{"formula": "Mg6GeO8", "sg": "Fm-3m", "case": "Mg on Ge's site, in the growth that favours it most", "xc": "r²SCAN with HSE06 band edges", "remark": "further charges may be stable", "formation energy (E_F = E_g/2) [eV]": 1.82}
{"formula": "LaMnInS3", "sg": "P21/m", "xc": "r2SCAN", "Néel temperature [K]": 46, "mean-field transition temperature T_MF [K]": 567}
{"formula": "Ba8BiP4", "sg": "No. 216", "xc": "r²SCAN+rVV10", "Ba 5p orbital occupancy per atom": 6.0, "band center ε_5p − E_VBM of occupied Ba states [eV]": -13.58, "Bi 6s orbital occupancy per atom": 1.8, "band center ε_6s − E_VBM of occupied Bi states [eV]": -9.37, "Bi 6p orbital occupancy per atom": 4.9, "band center ε_6p − E_VBM of occupied Bi states [eV]": -0.72}
{"formula": "iron oxyfluoride (FeOF)", "sg": "No. 14", "xc": "r²SCAN+SOC", "magnetocrystalline anisotropy coefficient [MJ/m³]": 0.53, "magnetocrystalline anisotropy energy [meV per magnetic atom]": 0.11}
{"formula": "CaRhIr2B2", "sg": "Cmmm", "xc": "r2SCAN", "principal EFG component V_zz at the Ir site [×10²¹ V/m²]": 7.93, "η_Q(Ir)": 0.89, "magnitude of C_Q(Ir) [MHz]": 157, "highest NQR transition frequency for Ir [MHz]": 88.0, "η_Q(B)": 0.33}
{"formula": "Ti5TaIr2", "sg": "No. 115", "case": "iridium-193 Mössbauer spectra", "xc": "r2SCAN", "iridium quadrupole splitting Δ [mm/s]": -0.70, "principal EFG component V_zz at the Ir site [×10²¹ V/m²]": -4.52, "η_Q(Ir)": 0.25}
{"formula": "Sb2SeS2", "sg": "Pnma", "case": "Se vacancy", "xc": "DD-RSH-CAM", "remark": "further charges may be stable; By its imaginary polar vibration the perfect crystal would distort at 0 K, and these numbers are for the undistorted form", "(0/2+) thermodynamic transition level above the valence band edge [eV]": 0.28, "(0/2+) thermodynamic transition level below the conduction band edge [eV]": 0.32}
{"formula": "CsAu2AsSe4", "sg": "I222", "xc": "r²SCAN+rVV10", "magnitude of C_Q(Au) [MHz]": 571, "highest NQR transition frequency for Au [MHz]": 289}